Calculated properties

| crystal | system | theory | remark | segregation energy relative to the most stable site in bulk Rh (negative = favourable) [eV] |
|---|---|---|---|---|
| boundary diffusion of N along the commensurate (coincidence) Rh(111)/3C-SiC(111) interface, Si termination | 4:3 coincidence cell, rotation angle 30°, SiC strained by 0.7% and 0.7% | r²SCAN | this method missed its lab check; an idealized interface | -1.06 |
| N diffusion along the coincidence interface of Rh(111) with β-Si3N4(0001) | matched at 25:3 surface cells, rotated by 30°, Si3N4 strained by 2% and 2% | RPBE | the same calculation in r2SCAN missed its lab check; an idealized interface | -1.28 |
| N diffusion along the coincidence interface of Rh(111) with TiN(001) | 16:11 coincidence cell, rotation angle 4.3°, TiN strained by 2.4% and -0.8% | r²SCAN | this method missed its lab check; an idealized interface | -1.17 |
| W diffusion along the Σ11 (113)[1-10] symmetric tilt grain boundary in fcc Rh | - | r²SCAN | this method missed its lab check | 0.00 |
| Cl diffusion along the coincidence interface of Rh(111) with O-terminated α-quartz SiO2(0001) | 13:4 coincidence cell, rotation angle 13.9°, SiO2 strained by -1.5% and -1.5% | GGA-PBEsol | the same calculation in r2SCAN missed its lab check; an idealized interface; may depend on the cell's width; metastable, as the host can rebuild around the defect | -3.11 |